Simulation summary

| crystal | symmetry | system | theory | remark | surface energy per unit area [J m⁻²] | expt. |
|---|---|---|---|---|---|---|
| MnP-type nickel monosilicide(100) | - | 5.1 Å film | PBE | - | 2.1 | - |
| TiIrSi2(100) | #31 | 5.9 Å film | PET-OMat-S (machine-learned potential) | - | 1.3 | - |
| rock-salt silver chloride(110) | - | 3.9 Å film | PBEsol | - | 0.3 | - |
| MnSiSb2(11-20) | #156 | 6.0 Å film | PBEsol | - | 0.4 | - |
| B-tantala(001) | - | 5.4 Å film | PBEsol | - | 1.7 | - |
| Co3Al4(010) | #8 | 6.8 Å film | EAM (force field) | - | 1.5 | - |
| HfMoCN(11-20) | #156 | 8.9 Å film | r2SCAN | - | 2.8 | - |
| wurtzite magnesium telluride(10-10) | #186 | 16.0 Å film | PET-OMAD-S (machine-learned potential) | - | 0.3 | - |
| RuGa3(100) | #136 | 6.4 Å film | LDA | - | 2.2 | - |
| K2Na3Cl5(100) | #139 | 4.2 Å film | PBEsol | - | 0.2 | - |
| AuBi2 | Fm-3m | (111) surface, 16.4 Å film | PBE | - | 0.4 | - |
| KFeCl3(001) | #62 | 14.2 Å film | LDA | doubtful: it includes the strain energy of another functional's geometry | 0.4 | - |
| TlInSe2 (thallium indium diselenide) | #140 | (101) surface, 5.1 Å film | PET-MAD-S 1.6 (machine-learned potential) | - | 0.2 | - |
| Ni2GeSi(100) | #31 | 10.1 Å film | PBEsol | - | 1.9 | - |
| Nb3Te4 | P63/m | (0001) surface, 9.1 Å film | PBE | - | 0.8 | - |
| Ga4AlP5(010) | #44 | 9.7 Å film | LDA | doubtful: it includes the strain energy of another functional's geometry | 1.0 | - |
| Ag2SnTe3(100) | #44 | 9.1 Å film | PBEsol | - | 0.3 | - |
| WMo2 | P-3m1 | (10-10) surface, 11.5 Å film | MACE-MPA-0 (machine-learned potential) | - | 3.1 | - |
| Y2Sc3AlN6(010) | #12 | 14.6 Å film | r2SCAN | - | 2.4 | - |
| rock-salt HfN | Fm-3m | (001) surface, 11.3 Å film | PBE | - | 1.5 | - |
| MgSiO3 (magnesium metasilicate) | #12 | (100) surface, 10.3 Å film | PBEsol | - | 1.1 | - |
| Na2LiTe3 | Cmcm | (100) surface, 7.0 Å film | PET-MAD-S 1.6 (machine-learned potential) | - | 0.3 | - |
| WPSb(010) | #36 | 12.1 Å film | r²SCAN+rVV10 | doubtful: it includes the strain energy of another functional's geometry | 1.2 | - |
| Cd2ZnS2Se | P3m1 | (11-20) surface, 6.2 Å film | LDA | doubtful: it includes the strain energy of another functional's geometry | 0.5 | - |
| ThSb | Fm-3m | (001) surface, 9.4 Å film | PBEsol | - | 0.7 | - |
| Y2O3 | R-3c | (0001) surface, 10.1 Å film | PBE | - | 1.4 | Y2O3 (cubic, Ia-3): mean surface energy = 1.66 J/m² (surface enthalpy) |
| Ag2F | P-3m1 | (11-20) surface, 5.8 Å film | LDA | - | 1.0 | - |
| α-aluminum oxide(10-11) | #167 | 6.0 Å film | SevenNet-l3i5 (machine-learned potential) | - | 1.1 | Al2O3 (R-3c): mean surface energy = 1 J/m² (from equilibrium with liquid nickel, sessile drop) |
| In2GaAs3(11-20) | #156 | 8.6 Å film | r²SCAN+D3(BJ) | doubtful: it includes the strain energy of another functional's geometry | 0.7 | - |
| GaVC2(11-20) | #156 | 5.1 Å film | PBEsol | - | 1.5 | - |
| AuCuSn2(10-10) | #164 | 14.7 Å film | PBEsol | - | 0.8 | - |
| SnPbGe2(100) | #31 | 4.4 Å film | r²SCAN+D3(BJ) | doubtful: it includes the strain energy of another functional's geometry | 0.7 | - |